At the PBEsol level, BaSr2O3 in C2/c shows a bulk modulus of 86 GPa.